First-principles data

DFT (r2SCAN) gives a Zn atom (bonded to 4 O and 1 H; to 4 O without the defect; 2.24 Å from the defect) at interstitial H (charge -1; as H on metal; nearest metals Zn at 1.6 Å, Ga at 2.0 Å, Zn at 2.2 Å, Zn at 2.8 Å and Ga at 2.9 Å) in InGaZnO₄ (amorphous, quench rate = 3 K/ps) (remark: not checked against measurements; a learned potential made the glass; usually not the lowest form at this charge; without the cell's charged background, about 0.2 eV higher per unit of positive charge; with the core hole its sign may differ) an initial-state Zn 1s core-level binding energy shift relative to the Zn average in the defect-free film of 0.40 eV and a Zn 1s binding energy shift without final-state effects, relative to the same atom in the absence of the defect of 0.04 eV.